Computed values

| Formula | Symmetry | Case | Functional | Remark | Electron affinity [eV] |
|---|---|---|---|---|---|
| VNaCs2O4 | P21/m | (010) face, 12.3 Å film | vdW-DF-cx | - | 1.04 |
| Ac2SrS2H4 | I4/mmm | (100) face, 4.2 Å film | HSE06 | - | 1.62 |
| Bi2SrO6 | P63/mcm | (10-11) face, 6.6 Å film | HISS | - | 5.37 |
| In2Al3As5 | Cm | (010) surface, 4.1 Å film | HISS | - | 3.41 |
| HfPt4S4Se6 | Cm | sheet, 2 layers | r2SCAN+D3(BJ)-ATM+SOC | doubtful | 4.85 |
| Cu2HfSe3 | P21/m | sheet, 1 layer | HSE06+D3(BJ) | - | 4.19 |
| In2ZnAg2S5 | Cm | (010) face, 6.0 Å film | r²SCAN | - | 4.81 |
| FeAs4 | C2/m | (110) face, 10.5 Å film | HSE12s | - | 4.76 |
| ordered MgS0.2Te0.8 | I-4m2 | (100) face, 4.5 Å film | HSEsol | doubtful: the cells may differ in a second way, such as a distortion that only some of them made, so their differences needn't come from the stated change | 3.01 |
| InSbSe3 | - | 2D sheet | HSE06 | - | 4.62 |
| K3OBr | P4/mbm | (100) surface, 7.3 Å film | HSE06 | - | 0.91 |
| W2Mo3S4Se6 | Cm | sheet, 1 layer | rev-vdW-DF2 | - | 4.04 |
| NaHgPS4 | I-4 | (100) surface, 15.9 Å film | r²SCAN | doubtful: the cells may differ in a second way, such as a distortion that only some of them made, so their differences needn't come from the stated change | 3.22 |
| AlGaIn2Te4 | I-42m | (100) face, 8.3 Å film | PBEsol | - | 4.73 |
| SbAsO3 | - | neutral Sb vacancy in a sheet, 30-atom cell | HSE06 | doubtful | 5.28 |
| CdPb2STe2 | P-3m1 | (11-20) face, 13.0 Å film | r2SCAN+rVV10 | doubtful: the cells may differ in a second way, such as a distortion that only some of them made, so their differences needn't come from the stated change | 3.95 |
| GaBiO3 | R-3 | (11-20) face, 5.2 Å film | PBEsol | - | 3.36 |
| CdCl2-type NiO2 | - | 2D sheet, 4 layers | TASK | - | 7.00 |
| SnMgO3 | R3c | (11-20) face, 5.3 Å film | HSEsol | - | 4.52 |
| Pb5SSe2Te2 | C2/m | (010) face, 4.4 Å film | r²SCAN | - | 3.22 |
| Ga2In2Se3Te | - | V_Se^{0} (site 3 of 3) in a sheet, 32-atom cell | PBEsol | doubtful | 4.43 |
| ScRbTe2 | R-3m | (11-20) face, 4.3 Å film | TASK | - | 2.23 |
| SrKSb | P63/mmc | (10-10) face, 5.0 Å film | r2SCAN+D3(BJ)-ATM+SOC | - | 3.29 |
| MgPb4S2Se3 | R3m | (11-20) surface, 6.2 Å film | LDA | doubtful: the cells may differ in a second way, such as a distortion that only some of them made, so their differences needn't come from the stated change | 4.32 |
| SnK2Br4 | C2/m | (001) face, 15.7 Å film | r²SCAN | - | 2.55 |
| SnPb4SSe4 | R3m | (11-20) face, 8.5 Å film | rev-vdW-DF2 | - | 3.70 |
| ZnCdSSe | Pmn21 | (100) face, 6.1 Å film | PBEsol+D3(BJ) | - | 3.73 |
| CaSn2S5 | Pmmn | sheet, 2 layers | optB88-vdW | - | 5.30 |
| ordered HfSe1.2Te0.8 | Cm | 2D sheet, 1 layer | HSE12s | doubtful: this k-mesh is coarse for a metal | 4.79 |
| Sn3Ge3S4Se8 | - | 2D sheet | HSE06 | - | 5.32 |
| LiCN4H2O | P-1 | 2D sheet, 1 layer | HSE06+D3 | - | 0.86 |
| GeS2 | Fdd2 | (100) surface, 11.9 Å film | BEEF-vdW | doubtful: the cells may differ in a second way, such as a distortion that only some of them made, so their differences needn't come from the stated change | 4.71 |